DFT results

transition-state theory on HSE06-D3(BJ)//r²SCAN+rVV10 with a CCSD(T) cluster correction predicts that the etch step (*O)2SiF2 + HF(g) → (*O)SiF3 + *OH (HF breaking the Si-O back bond) on (0001) face of alpha-quartz SiO₂ bearing 9.7 fluorine atoms per square nanometer (cell area 1.44 nm²) (remark: r2SCAN+rVV10 missed its lab check on barriers) has a log10 of the rate of crossing the barrier in s⁻¹ (from the gas at 1 Torr, per free site, 25 °C) of -16.3, a log10 of the rate of crossing the barrier in s⁻¹ (from the gas at 1 Torr, per free site, 250 °C) of -8.2, a log10 of the rate of crossing the barrier in s⁻¹ (from the gas at 1 Torr, per free site, 600 °C) of -3.8, a log10 of the rate constant of crossing the barrier in s⁻¹ (from the adsorbed state, 25 °C) of -10.2 and a log10 of the rate constant of crossing the barrier in s⁻¹ (from the adsorbed state, 250 °C) of -0.8.